DFT results

When the In<sub>2</sub>ZnCu<sub>2</sub>S<sub>5</sub>(010) surface in #8 is calculated with the study of adsorption in HSE06+D4 (starting from r2SCAN+rVV10's structures), the adsorption energy of CO by HSE06+D4 is -0.64 eV. We ran the study of adsorption in HSE06+D4 (starting from r2SCAN+rVV10's structures) on the CuTeSeCl(001) surface in #14 and found that its adsorption energy of CO by HSE06+D4 is -0.19 eV. When the ScBeLa<sub>3</sub>S<sub>7</sub>(11-20) surface in #173 is calculated with the study of adsorption in HSE06+D4 (starting from r2SCAN's structures), the adsorption energy of CO by HSE06+D4 is -0.57 eV. When the PtNb<sub>3</sub>Ta<sub>4</sub>(110) surface in #123 is calculated with the study of adsorption in HSE06+D4 (starting from r2SCAN's structures), the adsorption energy of CO by HSE06+D4 is -3.46 eV. We ran the study of adsorption in HSE06+D4 (starting from r2SCAN's structures) on the AlBeLa<sub>3</sub>S<sub>7</sub>(10-10) surface in #173 and found that its adsorption energy of CO by HSE06+D4 is -0.48 eV. When the RhSc<sub>3</sub>O<sub>6</sub>(111) surface in #206 is calculated with the study of adsorption in HSE06+D4 (starting from r2SCAN's structures), the adsorption energy of CO by HSE06+D4 is -1.89 eV, the adsorption energy of H2O by HSE06+D4 is -1.36 eV and the adsorption energy of CO less that of H2O by HSE06+D4 is -0.53 eV. When the NiCs<sub>2</sub>Sb<sub>2</sub>(010) surface in #63 is calculated with the study of adsorption in HSE06+D4 (starting from r2SCAN's structures), the adsorption energy of CO by HSE06+D4 is -0.25 eV. When the niobium monophosphide(112) surface in #109 (slab: large) is calculated with the study of adsorption in HSE06+D4 (starting from r2SCAN+rVV10's structures), the adsorption energy of CO by HSE06+D4 is -2.07 eV. We ran the study of adsorption in HSE06+D4 (starting from r2SCAN's structures) on the Cu<sub>3</sub>NaO<sub>2</sub>(010) surface in #72 and found that its adsorption energy of CO by HSE06+D4 is -0.49 eV. We ran the study of adsorption in HSE06+D4 (starting from r2SCAN's structures) on the OsRu<sub>3</sub>(0001) surface in #194 and found that its adsorption energy of CO by HSE06+D4 is -2.38 eV. We ran the study of adsorption in HSE06+D4 (starting from r2SCAN+rVV10's structures) on the (100) surface of Zn2VN3 in Cmc21 and found that its adsorption energy of CO by HSE06+D4 is -0.53 eV. We ran the study of adsorption in HSE06+D4 (starting from r2SCAN's structures) on the CsCl-type RhSc(110) surface and found that its adsorption energy of CO by HSE06+D4 is -2.19 eV. When the (110) surface of AgZn2InS4 in I-4 (slab: large) is calculated with the study of adsorption in HSE06+D4 (starting from r2SCAN's structures), the adsorption energy of CO by HSE06+D4 is -0.66 eV. We ran the study of adsorption in HSE06+D4 (starting from r2SCAN+U's structures) on the wurtzite zinc monoxide(10-10) surface and found that its adsorption energy of CO by HSE06+D4 is -0.49 eV. We ran the study of adsorption in HSE06+D4 (starting from r2SCAN's structures) on the anti-K2NiF4-type Ca<sub>4</sub>Sb<sub>2</sub>O(001) surface and found that its adsorption energy of CO by HSE06+D4 is -0.46 eV. We ran the study of adsorption in HSE06+D4 (starting from r2SCAN+rVV10's structures) on the SnSr<sub>2</sub>(001) surface in #62 and found that its adsorption energy of CO by HSE06+D4 is -0.94 eV.